{"formula": "Br₅CePr", "sg": "P2₁/m", "xc": "r²SCAN+rVV10", "m* of holes at 2° from the a-axis [m_e]": 2.5, "m*h,b [m_e]": 3.3, "hole effective mass mh* at 2° from the (001) normal [m_e]": 17}
{"formula": "K₃LaTe₆Y₂", "sg": "C2/m", "xc": "r²SCAN+rVV10", "hole eff. mass (a direction) [m_e]": 0.45, "m*h,b [m_e]": 0.46, "effective mass of holes along c* [m_e]": 2.3}
{"formula": "BrIPd", "sg": "P2₁/c", "xc": "r²SCAN+rVV10", "m*h,b [m_e]": 0.59, "effective hole mass mh parallel to [101] [m_e]": 0.72, "effective hole mass mh parallel to [10−1] [m_e]": 5.0}
{"formula": "O₈S₂Te", "sg": "C2/m", "xc": "r²SCAN+rVV10", "hole effective mass mh* at 3° from the (001) normal [m_e]": 4.0, "m* of holes at 3° from the a-axis [m_e]": 8.1, "m*h,b [m_e]": 23}
{"formula": "C₁₀H₇F₃N₂O₂", "sg": "P2₁", "xc": "r²SCAN+rVV10", "hole eff. mass (a direction) [m_e]": 2.5, "m*h,b [m_e]": 4.4}
{"formula": "AgBa₂CuF₂Se₂", "sg": "P-4m2", "xc": "r2SCAN meta-GGA", "hole eff. mass (ab plane) [m_e]": 0.73}
{"formula": "MgNb₂Rh₃Sb₃", "sg": "Cc", "xc": "r2SCAN meta-GGA", "effective mass of holes at 7° to the c-axis [m_e]": 0.96, "hole effective mass at 7° from the a* axis [m_e]": 7.5, "m*h,b [m_e]": 9.9}
{"formula": "C₁₂H₁₁Br₂NO₄", "sg": "P-1", "xc": "r²SCAN+rVV10", "effective mass of holes in a direction inclined at 8° to [1−10] [m_e]": 3.2, "effective mass of holes in a direction inclined at 20° to [110] [m_e]": 6.8, "effective mass of holes at 8° to the c-axis [m_e]": 39}